First-principles data

1. AgTi2S4 in C2/m: DFT (r2SCAN) ρ × λ (worst axis) 67.6 ×10⁻¹⁶ Ω m², current spin polarization 33 %
2. Ir₄LaCaSi₄ in P4/mmm: DFT (r2SCAN) ρ × λ (worst axis) 23.9 ×10⁻¹⁶ Ω m²
3. InMg₂Sr₅ in Pbam: DFT (r2SCAN) ρ × λ (worst axis) 40.1 ×10⁻¹⁶ Ω m²
4. Sn₃AlBa in I4mm: DFT (r2SCAN) ρ × λ (worst axis) 145 ×10⁻¹⁶ Ω m²
5. Y₆C₂O₃N in C2/m: DFT (r2SCAN) ρ × λ (worst axis) 29.1 ×10⁻¹⁶ Ω m²
6. GaFe₈Nb₃ in R3m: DFT (r2SCAN) ρ × λ (worst axis) 21.5 ×10⁻¹⁶ Ω m², current spin polarization -11 %
7. BaNiRhCu in R3m: DFT (r2SCAN) ρ × λ (worst axis) 116 ×10⁻¹⁶ Ω m²
8. V2Pd8Cu in Immm: DFT (r2SCAN) ρ × λ (worst axis) 41.2 ×10⁻¹⁶ Ω m²
9. AlNi₄Zr₅ in P4/m: DFT (r2SCAN) ρ × λ (worst axis) 27.0 ×10⁻¹⁶ Ω m²
10. PtSr₄N in C2/c: DFT (r2SCAN) ρ × λ (worst axis) 85.4 ×10⁻¹⁶ Ω m²
11. ZrNi in Pnma: DFT (r2SCAN) ρ × λ (worst axis) 23.4 ×10⁻¹⁶ Ω m²
12. Pd3Sn2Te2 in P21/c: DFT (r2SCAN) ρ × λ (worst axis) 37.6 ×10⁻¹⁶ Ω m²